Simulation summary

Within harmonic transition-state theory on optB88-vdW//rev-vdW-DF2, CCHCHCO* + O* -> CCCHCO* + OH* on W (110) (remark: the same calculation in rev-vdW-DF2 missed its lab check on barriers; the barrier may be too low, as DFT didn't follow the whole path) is found to have a log10 of the forward reaction rate per site in s⁻¹ at unit coverages and 200 °C of -9.3, a log10 of the forward reaction rate per site in s⁻¹ at unit coverages and 300 °C of -5.3, a log10 of the forward reaction rate per site in s⁻¹ at unit coverages and 400 °C of -2.5 and a log10(k_rev/s⁻¹) at 300 °C, per site at unit coverages of 6.1.